Computed values

1. Hf2ZrTiO2 in C2/m, no. 12: vdW-DF-cx (remark: doubtful: it includes the strain energy of another functional's geometry) energy of mixing ΔE_mix (reference states: HfTiO and HfZrO, both in space group P2/m) 26.87 meV atom⁻¹